Crystal  Space group  System  Theory  Remark  Result
an As dangling bond (backed by two Ga) near the interface of Al2O3 on As-terminated GaAs(001)  -  0.7 Å into the GaAs from interface 1, the upper As-terminated (001) face of GaAs against Al2O3, total charge 0, reaction: among the atoms of As-H + HF, a step that breaks As-H and F-H and forms As-As and H-H  r2SCAN+rVV10  one path at one site in one model; a more direct path may be much lower; a doubtful saddle; no saddle lies above both ends; not checked against measurements  energy of the transition state relative to the neutral passivated site alone and HF in the gas -0.46 eV
Si(100)-(2×1) with coadsorbed NH$_{2}$ and H (one pair per dimer, all NH$_{2}$ along one edge of the dimer row)  -  band of the bend of NH bonded to Hf and Si (mixed with the N-C stretch of CH3 bonded to N; 2 modes per cell) at the reacting site after the step N-H* + Hf(NEtMe)4 → N-Hf(NEtMe)3* + HNEtMe, cell area 1.2 nm²  rev-vdW-DF2  not checked against measurements; the product may have lower forms  infrared intensity (per cell, field normal to the surface) 48 km/mol
non-crystalline In-Zn oxide of metal composition In:Zn = 2:1  -  O atom (bonded to 4 Zn; 2.98 Å from the defect) at an O vacancy with one H 4.4 Å away (charge -1; as H on metal; the missing O was bonded to 2 In and 2 Zn; the metals nearest to the vacant site are In at 1.8 Å, In at 2.0 Å, Zn at 2.2 Å, Zn at 3.2 Å and In at 3.5 Å)  HSE06 on r2SCAN geometries  such values missed their lab check; a learned potential made the glass; the structure isn't a minimum in HSE06; it may ionize in a larger cell; metals trap two of the electrons, and in HSE06 such forms are almost never as stable as charge +1  quadrupole coupling C_Q of ¹⁷O -1.15 MHz
ordered In$_{0.5}$Al$_{0.5}$P  P-4m2  lithium-on-aluminum substitution  r²SCAN  this charge state isn't settled  distance from the Li atom to its nearest neighbour, P (charge +2) 2.58 Å; displacement of the Li atom from the lattice site (charge +2) 2.66 Å; distance from the Li atom to its nearest neighbour, P (charge -1) 2.40 Å; displacement of the Li atom from the lattice site (charge -1) 0.07 Å; distance from the Li atom to its nearest neighbour, P (charge -2) 2.41 Å; displacement of the Li atom from the lattice site (charge -2) 0.01 Å
bulk AlSb (F-43m) in which 1.56% of the aluminum sites are occupied by beryllium (impurity density 2.7×10²⁰ cm⁻³)  -  ordered neutral dopants, r2SCAN+rVV10 lattice parameters of the pristine host, spin-orbit coupling neglected  LAK on r2SCAN geometries  not checked against measurements  Fermi level below the valence band edge (undoped host with as many holes in jellium) 0.115 eV
non-crystalline In-Ga oxide of metal composition In:Ga = 1:5  -  Ga atom (bonded to 5 O; 3.57 Å from the defect) at an O vacancy with one H 2.8 Å away (charge -1; as H on metal; the missing O was bonded to 3 Ga; the metals nearest to the vacant site are Ga at 1.5 Å, Ga at 1.7 Å, Ga at 2.2 Å, Ga at 3.2 Å and Ga at 3.3 Å)  LAK on r2SCAN geometries  such values missed their lab check; a learned potential made the glass; metals trap two of the electrons, and in HSE06 such forms are almost never as stable as charge +1  quadrupole coupling C_Q of ⁷¹Ga -21.3 MHz
silicon carbodiimide nitride  Aea2  iron-on-carbon substitution  r²SCAN  -  unpaired electrons (charge -3) 3; local moment on the Fe atom (charge -3, in its PAW sphere) 2.76 μB
a bilayer of GaSe-type Ga2SSe (S-Ga-Ga-Se from the bottom) midway between AbbA BaaB and AbbA CbbC stacking  -  sites lettered from the bottom, anions in capitals  optB86b-vdW  not checked against measurements; sensitive to the choice of valence shells  energy relative to AbbA BaaB stacking 12.83 meV per unit cell; interlayer spacing between the facing atomic planes 3.288 Å
Au(NO$_{3}$)$_{2}$⁻ (aq)  -  linear, singlet, ligand bound by 2 O; ligand, in any protonation state: nitrate  B3LYP-D4/C-PCM with no outer waters  -  bond length from Au to the ligand's O 2.053 Å
zinc-blende GaAs  F-43m  N on As's site next to a vacancy of As, net spin 1 μB at charge 0 and 0 μB at charge -1, in a metastable form at charge 0  HSE  one charge is never the lowest (negative U); such energies were too low in their lab check  vertical emission energy if radiative (electron capture at charge 0) 0.09 eV; vertical photoionization energy (hole release from charge 0) 1.26 eV
niobium subnitride  P-31m  F bound to the Nb vacancy, 3 Nb and 3 N around the F atom, energy to form the vacancy counted, F$_{2}$ gas as the F source, removed Nb placed in a pure Nb reservoir  r²SCAN  not checked against measurements  solution energy (without zero-point energy) -0.30 eV; solution energy (with zero-point energy) -0.27 eV
amorphous SiO2 with 4.1 OH per nm²  -  band of the bend of OH bonded to Si (mixed with the motion of the slab's own bonds; the 3rd highest in wavenumber of 3 such; one mode per cell) at the reacting site before the step O-H* + Si(nPr)(OMe)3 → O-Si(nPr)(OMe)2* + MeOH, 1.5 nm² cell  rev-vdW-DF2  not checked against measurements; one small patch, and a learned potential made the glass; less sure, as it couples to atoms that were held  infrared intensity (per cell, field normal to the surface) 22 km/mol